First-principles data

r2SCAN meta-GGA gives Ti4CO3 (Pm-3m) a shear modulus of 129 GPa and a Young's modulus of 327 GPa. r2SCAN meta-GGA gives the cobalt beryllium silicide Co3BeSi4 (Immm, no. 71) a shear modulus of 88 GPa and a Young's modulus of 230 GPa. r2SCAN meta-GGA gives Li2Sc2HfC2O2 (R-3m) a shear modulus of 119 GPa and a Young's modulus of 284 GPa. r2SCAN meta-GGA predicts that LaBN2 (P21, no. 4) has a shear modulus of 55 GPa and a Young's modulus of 144 GPa. r2SCAN meta-GGA predicts that the nickel platinum oxide NiPtO3 (R-3, no. 148) has a shear modulus of 80 GPa and a Young's modulus of 212 GPa. r2SCAN meta-GGA predicts that MgC2 (P42/mnm) has a shear modulus of 29 GPa and a Young's modulus of 78 GPa. r²SCAN+rVV10 predicts that Be2GeSe4 (I-4, no. 82) has a shear modulus of 41 GPa and a Young's modulus of 100 GPa. r2SCAN meta-GGA predicts that Zn2GeSiAs4 (I-4, no. 82) has a shear modulus of 46 GPa and a Young's modulus of 114 GPa. r²SCAN+rVV10 gives LiGa2AsTe2 (Cmc21, no. 36) a shear modulus of 17 GPa and a Young's modulus of 45 GPa. r2SCAN meta-GGA predicts that CuZnSe2 (R3m) has a shear modulus of 21 GPa and a Young's modulus of 58 GPa. r²SCAN+U predicts that the zinc nickel oxide ZnNiO2 (R-3m, no. 166) has a shear modulus of 85 GPa and a Young's modulus of 225 GPa. r2SCAN meta-GGA gives MgZr3Ni8 intermetallic (R3m, no. 160) a shear modulus of 82 GPa and a Young's modulus of 212 GPa. DFT (PBEsol) gives Sc2Mg14N3 (P-3m1) a shear modulus of 31 GPa and a Young's modulus of 77 GPa. r²SCAN+rVV10 predicts that HgZnAsI (Pna21, no. 33) has a shear modulus of 11 GPa and a Young's modulus of 29 GPa. r2SCAN meta-GGA predicts that InGaS2 (R3m) has a shear modulus of 14 GPa and a Young's modulus of 36 GPa. r2SCAN meta-GGA gives HgGaAlSiAs4 (I-4) a shear modulus of 40 GPa and a Young's modulus of 101 GPa. r²SCAN+rVV10 predicts that the cesium rubidium tin phosphide Cs4RbSnP3 (P21/c, no. 14) has a shear modulus of 8.8 GPa and a Young's modulus of 22.8 GPa. r2SCAN meta-GGA predicts that the titanium niobium tungsten carbide Ti2NbWC4 (P63/mmc, no. 194) has a shear modulus of 207 GPa and a Young's modulus of 506 GPa. DFT (PBEsol) predicts that the hafnium titanium tin boride Hf3Ti2SnB8 (P3m1, no. 156) has a shear modulus of 187 GPa and a Young's modulus of 436 GPa. r2SCAN meta-GGA gives wurtzite manganese mononitride a shear modulus of 44 GPa and a Young's modulus of 120 GPa. r2SCAN meta-GGA gives the magnesium zirconium aluminum boride Mg2ZrAlB8 (P6/mmm, no. 191) a shear modulus of 141 GPa and a Young's modulus of 335 GPa. r²SCAN+rVV10 gives the copper gold tantalum telluride Cu2AuTaTe4 (P-42m, no. 111) a shear modulus of 22 GPa and a Young's modulus of 56 GPa. r2SCAN meta-GGA gives RbSnGe2As3 (Pnma, no. 62) a shear modulus of 12 GPa and a Young's modulus of 30 GPa. r2SCAN meta-GGA predicts that Sc3SiS2 (Immm, no. 71) has a shear modulus of 66 GPa and a Young's modulus of 160 GPa.